Computed values

When HfO2 [P-3m1] (temperature: 300, mass of: O, mass: 32.1) is calculated with Boltzmann equation in r2SCAN+rVV10, with O's mass set to 32.1, the off-diagonal share of the phonon thermal conductivity at 300 K from r2SCAN Boltzmann transport with one atomic species assigned a different mass is 1.00 %, the four-phonon contribution to the total scattering rate of heat-carrying phonons at 300 K with one element's mass modified (BTE, r2SCAN) is 9.0 %, the κ-weighted median phonon MFP at 300 K with mass substitution on one element (Boltzmann transport, r2SCAN meta-GGA) is 27.7 nm, the κ_L along a at 300 K (BTE, r2SCAN, one element's mass modified) is 14.74 W/(m·K), the b-axis lattice thermal conductivity at 300 K (BTE, r2SCAN) with the atomic mass of one element changed is 14.74 W/(m·K) and the lattice thermal conductivity along the c axis at 300 K (BTE, r2SCAN, one element's mass modified) is 3.32 W/(m·K).